DFT results

| Compound | Space group | System | Theory | Remark | Result |
|---|---|---|---|---|---|
| Co at the (10-12)[1-210] symmetric tilt grain boundary in hcp Ru | - | most stable site, one solute atom per 0.69 nm² | r²SCAN | - | shortest Co-Ru distance from the solute 2.50 Å; Bader charge of the Co solute 0.17 e; Hirshfeld magnetic moment of the Co solute 1.54 μB; Voronoi volume of the Co solute 12.5 Å³ |
| amorphous InGaZnO4 | - | Zn atom (bonded to 5 O; to 4 O without the defect; 3.25 Å from the defect) at an O vacancy holding one H (charge -1; as H on metal; the missing O was bonded to 1 In and 2 Ga; nearest metals Ga at 1.5 Å, Zn at 1.6 Å, Zn at 2.3 Å, Ga at 2.5 Å and Ga at 3.0 Å) | LAK on r2SCAN geometries | such values missed their lab check; a learned potential made the glass; metals trap two of the electrons, and in HSE06 such forms are almost never as stable as charge +1 | quadrupole coupling C_Q of ⁶⁷Zn 15.9 MHz |
| alpha-quartz silica | P3$_2$21 | nitrogen substituting for oxygen (N$_{\mathrm{O}}$), charge 0, spin 1/2, about C1 symmetry, nucleus: O with 2 Si at 1.61 to 1.62 Å, 2.74 Å from the atom with the most spin | r2SCAN on HSE06 geometries | in a test radical the isotropic part was over 25% off the all-electron value | isotropic ¹⁷O hyperfine coupling a -0.61 MHz; axial ¹⁷O hyperfine coupling b (A∥ = a + 2b) -2.27 MHz |
| 4H-silicon carbide | - | tantalum substituting for silicon (Ta$_{\mathrm{Si}}$), on the 2a site with 4 C neighbours at a mean 1.88 Å | HSE06 | spin-orbit coupling matters here, and is left out; less sure for a partly filled d or f shell; a lower state may be missing; a charge may not be stable; the host's gap may be too narrow | transition level above valence band (0/-1) 3.11 eV; transition level below conduction band (0/-1) 0.03 eV |